Calculated properties

At the DFT-r2SCAN level, trisilicon tetranitride (Si3N4) [No. 176] (structure type β-Si3N4, tensile axis ∥ [2-1-10], other σ_ij = 0) shows a d(Si–N) of the most stretched bond at tensile strain ε = 0% of 1.734 Å, a d(Si–N) of the most stretched bond at tensile strain ε = 1% of 1.740 Å, a d(Si–N) of the most stretched bond at tensile strain ε = 2.5% of 1.749 Å, a d(Si–N) of the most stretched bond at tensile strain ε = 5% of 1.768 Å, a d(Si–N) of the most stretched bond at tensile strain ε = 7.5% of 1.790 Å and a d(Si–N) of the most stretched bond at tensile strain ε = 10% of 1.814 Å.